Calculated properties

According to HSE06, a W-for-Si substitution (WSi) in β-SiC (3C polytype, charge 0, spin 1, about Td symmetry, nucleus: C with 3 Si at 1.87 Å and 1 W at 2.03 Å, 2.03 Å from the atom with the most spin, mean of 4 alike) has a ¹³C hyperfine tensor eigenvalue with the smallest absolute value of -13.8 MHz, an intermediate-magnitude principal value of the ¹³C hyperfine tensor of -13.8 MHz, a principal ¹³C hyperfine coupling constant of largest magnitude of -14.4 MHz and a core polarisation term of the ¹³C isotropic HFCC of 1.24 MHz.
At the r²SCAN level, monoclinic (P21/c) HfO2 with Y on 3.12% of the cation sites and P on 3.12% of the cation sites (stress-free, one quasi-random Hf30YPO64 cell) (remark: not checked against measurements) shows a total energy difference with respect to the polar Pca2_1 polymorph of -56.1 meV per formula unit.
According to r²SCAN+rVV10//rev-vdW-DF2, the reaction SiH3CH3* → CH3* + SiH3* on Ni-terminated δ-Ni2Si(100) (axes b < a < c) precovered with 5.7 Cl per nm² (1.05 nm² cell) (remark: not checked against measurements) has a reaction energy with each species adsorbed separately of 0.05 eV.
At the B3LYP-D4/C-PCM level, the first transition state in the aqueous cleavage of the Sn-N bond of SnF3-NHSn(OH)3 (a cluster model of the oxidised surface of a nitride of Sn) by F⁻ (3 further explicit waters, etchant at 1 mol/L, a path on which the metal first binds the new group; at this point: Sn-F forms) shows a r(Sn–N_leaving) of 2.123 Å, a magnitude of the imaginary frequency ν‡ of 100 cm⁻¹, a r(Sn–F, forming) of 3.012 Å and an entering group–reaction centre–leaving group angle of 86 degrees.
According to optB88-vdW//rev-vdW-DF2, the reaction Ru(C6H6)(tmm)* → Ru(cyclo[CCHCHCHCHCH])(tmm)* + H* on Ru(0001) precovered with 7.5 NH per nm² (1.59 nm² cell, tmm: trimethylenemethane) (remark: the same calculation in rev-vdW-DF2 missed its lab check on clean surfaces' barriers; the layer has a lower arrangement that the search missed; the barrier may be too high, as the path starts above the reactants' lowest state; any barrier to entering the layer is left out) has an ETS relative to the gas-phase reactant of -0.19 eV.
At the DD-PBE0 on HSE06 geometries level, a Mo-for-Al substitution (MoAl) in corundum (Al2O3) (charge +1, spin 1, about C1 symmetry, nucleus: Al with 6 O at 1.85 to 1.97 Å, 3.28 Å from the atom with the most spin) (remark: the isotropic part lacks core polarization) shows an isotropic ²⁷Al HFCC of 9.15 MHz and a ²⁷Al anisotropic hyperfine constant b (A∥ = a + 2b) of 0.96 MHz.
According to HSE06, a Sr–Sr defect pair (SrHf–SrHf) in HfO2 (No. 29) (charge -1, spin 1/2, about C1 symmetry, nucleus: Hf with 7 O at 2.01 to 2.29 Å, 2.09 Å from the atom with the most spin) (remark: the electron may be partly the host's own) has a N↑ − N↓ in the atom's Voronoi cell of -0.011 electrons, a s contribution to the site's PAW-sphere spin magnetisation of -0.001 electrons, an integrated p spin density inside the atomic PAW sphere of -0.001 electrons and a d-projected spin magnetization within the atom's PAW sphere of -0.010 electrons.
According to r²SCAN+rVV10//rev-vdW-DF2, CHCHCHCHCCH* → CHCCHCHCHC* + H* on Cu(111) (remark: not checked against measurements) has a reaction energy with each species adsorbed separately of 0.03 eV.
At the r²SCAN+rVV10 level, the band of the O-H stretch of hydrogen-bonded OH bonded to Si (one mode per cell) at the reacting site after the step O-HfI3* + H2S → O-HfI2(SH)* + HI (earlier: HfI4 binds at O-H and loses I as HI) on OH-terminated α-cristobalite SiO2(101) with 4.9 single Si-OH groups per nm² (1.6 nm² surface cell) (remark: such values missed their lab check in r2SCAN+rVV10; the product may have lower forms) shows a vibrational frequency in the harmonic approximation of 3424 cm⁻¹ and a harmonic band position after H → D exchange of 2496 cm⁻¹.
According to HSE06, a Sc–N defect pair (ScHf–NO) in HfZrO4 (No. 7) (polar orthorhombic phase, Hf and Zr in alternate (001) planes, charge +1, spin 1/2, on the O site with 2 Hf and 1 Zr at a mean 2.11 Å, about C1 symmetry, nucleus: Zr with 7 O at 2.04 to 2.44 Å, 3.25 Å from the atom with the most spin) (remark: the isotropic part is numerically unsure by about 3 MHz; the isotropic part lacks core polarization) has a ⁹¹Zr isotropic hyperfine coupling constant of -13.3 MHz.
According to binary-encounter-Bethe (BEB) theory on Hartree-Fock orbitals with an ωB97M-V threshold, gaseous BH(NMe2) (name: (dimethylamido)hydridoboron) (remark: this method missed its lab check) has a total electron-impact ionization cross section at the peak of 9.90 Å².
At the HSE06 on r²SCAN geometries level, a Zn atom (bonded to 4 O; to 5 O without the defect; 3.81 Å from the defect) at an O vacancy holding two H (charge 0; as two H on metals; the missing O was bonded to 4 Zn; nearest metals Zn at 1.6 Å, Zn at 1.8 Å, Zn at 2.3 Å, Zn at 2.6 Å and Zn at 3.4 Å) in amorphous Ga-Zn oxide (Ga:Zn = 1:2) (remark: such values missed their lab check; a learned potential made the glass) shows a ⁶⁷Zn NQCC (C_Q) of 9.7 MHz.
At the DD-PBE0 on HSE06 geometries level, a Zr–N defect pair (ZrLa–NO) in A-La2O3 (charge +1, spin 1/2, on the O site with 6 La at a mean 2.73 Å, about C1 symmetry, nucleus: La with 6 O at 2.36 to 2.76 Å and 1 N at 2.81 Å, 2.81 Å from the atom with the most spin) (remark: this charge is never the stable one; the isotropic part lacks core polarization) shows a ¹³⁹La isotropic hyperfine coupling constant of 17.0 MHz and an anisotropic ¹³⁹La hyperfine coupling constant b (A∥ = a + 2b) of 14.1 MHz.
At the LAK on r²SCAN geometries level, an In atom (bonded to 6 O; 2.49 Å from the defect) at interstitial H (charge -1; as a hydroxyl; nearest metals In at 2.5 Å, In at 2.7 Å, In at 2.8 Å, In at 2.8 Å and In at 3.1 Å) in amorphous In-Zn mixed oxide with a molar In-to-Zn ratio of 1:1 (remark: such values missed their lab check, which had only other elements; a learned potential made the glass; it may ionize in a larger cell; metals trap two of the electrons, and in HSE06 such forms are almost never as stable as charge +1) shows a nuclear quadrupole interaction constant C_Q(¹¹⁵In) of 187 MHz.
According to r²SCAN+rVV10, diamond(100)-(2×1), with one H on each dimer atom, after adsorbing 7.9 O per nm² (1.01 nm² supercell) has a mean q_Bader(O) for added O bonded to 1 C and 1 H of -1.19 e, an O–C bond length averaged over added O with 1 C and 1 H neighbours of 1.414 Å and a mean d(O–H) for added O coordinated to 1 C and 1 H of 0.982 Å.
According to rev-vdW-DF2, Cl* on Si-terminated TaSi2(10-12) pre-covered with 5.9 Si nm⁻² (supercell area of 1.53 nm²) (remark: the search may have missed a lower arrangement of the layer) has a shortest interfacial Cl–Si bond, adsorbate Cl to surface Si of 2.09 Å.
According to HSE06 on r²SCAN geometries, an O atom (bonded to 1 In and 2 Ga; 1.70 Å from the defect) at interstitial H (charge +1; as a hydroxyl; nearest metals Ga at 2.4 Å, In at 2.6 Å, Ga at 2.7 Å, Ga at 2.9 Å and Ga at 3.0 Å) in amorphous In-Ga mixed oxide with a molar In-to-Ga ratio of 1:5 (remark: such values missed their lab check; a learned potential made the glass) has an oxygen-17 quadrupolar coupling C_Q of -3.73 MHz.
At the PBEsol ΔSCF on HSE06 geometries level, a C atom (bonded to 3 Si at 1.84 to 1.85 Å; 2.3 Å from the defect's centre; 2.2 Å into the 4H-SiC from the interface) at a Si vacancy with added 2 H (charge -1; spin moment 1 μB; 2.1 Å into the 4H-SiC from the interface) in a stack of 4H-SiC(11-20) with an overlayer of SiO2 (remark: atoms' shifts narrowly missed their lab check; one small model of the interface; includes a move of the unpaired electrons, which photoemission may not show) shows a C 1s chemical shift due to final-state effects, relative to the same atom in the defect-free system of -1.15 eV.
At the r²SCAN molecular dynamics level, one impact of a neutral 50 eV Ne atom on bare Si(100) p(2x2) slab with tilted dimers (perpendicular impact, aimed 1.79 Å laterally from a surface Si atom at the very top and 0.84 Å from a deeper Si atom 1.4 Å beneath the top, 0 K slab) (remark: one trajectory, not a mean) shows an end-of-run kinetic energy of the non-escaping atoms at t = 545 fs of 8.77 eV, a final ΔE_pot (t = 545 fs) of 20.46 eV and a heat carried away to the surrounding material via damping during the entire 545 fs simulation of 20.37 eV.
According to HSE06, a H–Fe defect pair (H_i–Fe_Ga) in β-Ga2O3 (lowest-energy configuration for each charge state) (remark: the supercell may bias an open shell's anisotropy; not checked against measurements) has a formation energy relative to the unstrained crystal at -1.5% hydrostatic volume strain, charge +1, Fermi energy at the valence band edge of 77 meV, a formation energy relative to the unstrained crystal at +1.5% hydrostatic volume strain, charge +1, Fermi energy at the valence band edge of -77 meV, a change in defect formation energy at -2% biaxial strain in the (001) plane for charge state +1, with the Fermi level at the VBM of 120 meV, a change in defect formation energy at +2% biaxial strain in the (001) plane for charge state +1, with the Fermi level at the VBM of -49 meV, a strain-induced shift in formation energy for charge state q = +1 with EF at the valence band maximum, uniaxial stress along [100], ε = -1% of 21 meV and a strain-induced shift in formation energy for charge state q = +1 with EF at the valence band maximum, uniaxial stress along [100], ε = +1% of -20 meV.
According to HSE06, N on O's site next to N on O's site in bixbyite In2O3 (Ia-3) (charge +2, spin 1, about C2 symmetry, nucleus: In with 4 O at 2.10 to 2.14 Å and 2 N at 2.25 Å, 2.25 Å from the atom with the most spin) has a quadrupolar coupling constant CQ of ¹¹⁵In of 202 MHz, an asymmetry parameter η of 0.55, a N↑ − N↓ in the atom's Voronoi cell of 0.017 electrons, a s contribution to the site's PAW-sphere spin magnetisation of -0.011 electrons, an integrated p spin density inside the atomic PAW sphere of -0.004 electrons and a d-projected spin magnetization within the atom's PAW sphere of 0.020 electrons.
At the binary-encounter-Bethe (BEB) theory on Hartree-Fock orbitals with an ωB97M-V threshold level, gaseous AsCl2(NHtBu) (name: (tert-butylamino)dichloroarsine) (remark: this method missed its lab check) shows a total electron-impact ionization cross section at the peak of 21.8 Å².
At the harmonic transition-state theory on r²SCAN+rVV10//rev-vdW-DF2 level, the reaction (CH3)3CNH2* → CH3C(CH2)(CH3)NH2* + H* on Mo(110) precovered with 8.0 Cl per nm² (1.12 nm² cell) (remark: the same calculation in rev-vdW-DF2 missed its lab check on clean surfaces' barriers; the barrier may be too high, as the path starts above the reactants' lowest state; may be too fast, as any rise to the separated fragments isn't counted) shows a log10 of the reactive sticking probability at 300 °C, assuming no blocking by the layer of -13.4.
At the HSE06 at r²SCAN's lattice level, a N–B defect pair (N_i–B_Ga) in GaN (charge +2, Cs symmetry, local vibrational mode: the 3rd highest of 11) shows a vibrational frequency in the harmonic approximation of 994 cm⁻¹.